Simulation summary

[PBEsol, from the optical spectrum] CaAu2 in I4/mmm, wavelength: 633, thickness: 10: plasma frequency of the conduction electrons = 4.91 eV
[r²SCAN, from the optical spectrum] Li3Pt2Sb2 in P-4m2: plasma frequency of the conduction electrons = 6.45 eV
[PBEsol, from the optical spectrum] LuIr2B2 in I4/mmm, wavelength: 633, thickness: 10: plasma frequency of the conduction electrons = 5.51 eV
[PBEsol, from the optical spectrum] Li2CaPd2 in I4/mmm, wavelength: 633, thickness: 10: plasma frequency of the conduction electrons = 4.44 eV
[r²SCAN+rVV10, from the optical spectrum] Li3SrGeN2 in P2_1/m, wavelength: 633, thickness: 10: plasma frequency of the conduction electrons = 2.94 eV
[r²SCAN, from the optical spectrum] CuBi in Pmma: plasma frequency of the conduction electrons = 4.97 eV
[PBEsol, from the optical spectrum] BaSbTe2 in P4/mmm, wavelength: 633, thickness: 10: plasma frequency of the conduction electrons = 5.45 eV
[PBE, from the optical spectrum] NaPtIn2 in Fm-3m, wavelength: 633, thickness: 10: plasma frequency of the conduction electrons = 6.06 eV